[r²SCAN] orthorhombic LiNp₂MoO₈ (Cmmm, orthorhombic): dNN(Mo–O) = 1.89 Å, dNN(Li–O) = 2.06 Å, dNN(Np–O) = 2.13 Å
[r²SCAN+rVV10] orthorhombic Ba₂SrSnO (Imma, orthorhombic), tin-119 Mössbauer spectra: Sn Mössbauer isomer shift with respect to CaSnO₃ or SnO₂ = 1.81 mm/s, QS(Sn) = 0.46 mm/s, zz component of the Sn electric-field-gradient tensor in its principal axis system = -5.49 ×10²¹ V/m², tin electric field gradient (EFG) asymmetry parameter = 0.05